Calculated properties

Formula & System & Functional & Shortest adsorbate-to-substrate Rh–B bond distance [angstrom] & Shortest Rh(adsorbate)–Rh(surface) bond length [angstrom] & Shortest adsorbate-to-substrate C–Rh bond distance [angstrom] & r$_{max}$(Rh–C), adsorbate-internal bonds [angstrom] & r$_{max}$(C–O), adsorbate-internal bonds [angstrom] & r$_{max}$(Rh–O), adsorbate-internal bonds [angstrom] \\
\hline
Rh(hfac)(CO)2 adsorbed on Rh(211) precovered with 11.2 B per nm² & 1.78 nm² cell, hfac: hexafluoroacetylacetonate & rev-vdW-DF2 & 2.11 & 2.65 & 1.94 & 2.09 & 1.32 & 2.18 \\